Simulation summary

Formula, Space group, Functional, ρph(300 K) [μΩ cm], Electron mean free path due to electron-phonon scattering at room temperature [nm]
Co₃Fe₅, Im-3m, "phonons alone in PBEsol, with the spins held in order, at 300 K", 2.77, 54.2